CuCSO$_3$F$_3$ (#148) / r2SCAN+rVV10 / energy of formation -1.3 eV per atom
NaV$_3$O$_7$ (#5) / r2SCAN+U / energy of formation -2.4 eV per atom
Li$_3$LaAs$_2$ (#164) / HSE06+D3 / energy of formation -1.2 eV per atom
Sc$_5$TaN$_6$ (#12) / GGA-PBEsol / energy of formation -2.0 eV per atom
FeZn$_2$ (#63) / r²SCAN / energy of formation 0.0 eV per atom
AgCuHgSnSe$_4$ (#82) / r2SCAN+rVV10 / energy of formation -0.3 eV per atom
ScInS$_3$ (#141) / r2SCAN+rVV10 / energy of formation -1.5 eV per atom
SrPt2In5 (Immm) / r²SCAN / energy of formation -0.6 eV per atom
Ta3AlC (Cmcm) / r²SCAN / energy of formation -0.5 eV per atom
hcp cadmium, treated as non-magnetic / r²SCAN / energy of formation 0.0 eV per atom [measured: Cd (α): formation enthalpy -0.14 kcal/mol]
ordered InSb$_{0.5}$P$_{0.5}$ (#122) / r2SCAN+rVV10 / energy of formation -0.3 eV per atom
Cu$_6$CdGeS$_8$ (#216) / HSE06 / energy of formation -0.3 eV per atom
antifluorite magnesium plumbide / r²SCAN / energy of formation -0.2 eV per atom [measured: formation enthalpy -53 kJ/mol]
LiNi$_2$Cu$_3$ (#99) / r2SCAN+rVV10 / energy of formation 0.0 eV per atom
wurtzite zinc sulphide / r2SCAN+rVV10 / energy of formation -1.0 eV per atom [measured: ZnS (phase not stated): formation enthalpy -205.6 kJ/mol (298 K)]
U$_3$NbC$_4$ (#221) / r2SCAN+rVV10 / energy of formation -0.3 eV per atom